Simulation summary

We ran DFT (r2SCAN) on CsCu5Se3 (Pmma, orthorhombic) and found that its electron effective mass mn* (density of states) is 0.38 m_e, its conduction band effective density of states Nc at 300 K is 6e+18 per cm³, its spacing of the two lowest CBs is 0.59 eV, its hole mass is 0.49 m_e, its mh* (DOS) is 1.6 m_e and its effective density of states at the valence band edge at 300 K is 5.1e+19 per cm³.
When C30H18N4O6 (P1) is calculated with r2SCAN+rVV10, the electron effective mass mn* (density of states) is 5.7 m_e, the conduction band effective density of states Nc at 300 K is 3.4e+20 per cm³, the spacing of the two lowest CBs is 0.11 eV, the hole mass is 43 m_e, the mh* (DOS) is 14 m_e and the effective density of states at the valence band edge at 300 K is 1.3e+21 per cm³.
When K3Ac2ScS6 (C2/m, monoclinic) is calculated with r2SCAN+rVV10, the electron effective mass mn* (density of states) is 1.1 m_e, the conduction band effective density of states Nc at 300 K is 2.8e+19 per cm³, the spacing of the two lowest CBs is 0.30 eV, the hole mass is 2.4 m_e, the mh* (DOS) is 3.6 m_e and the effective density of states at the valence band edge at 300 K is 1.7e+20 per cm³.
We ran r2SCAN+rVV10 on C10H6B2N4F4 (C2/m, monoclinic) and found that its electron effective mass mn* (density of states) is 4.8 m_e, its conduction band effective density of states Nc at 300 K is 2.6e+20 per cm³, its spacing of the two lowest CBs is 0.40 eV, its hole mass is 3.2 m_e, its mh* (DOS) is 15 m_e and its effective density of states at the valence band edge at 300 K is 1.4e+21 per cm³.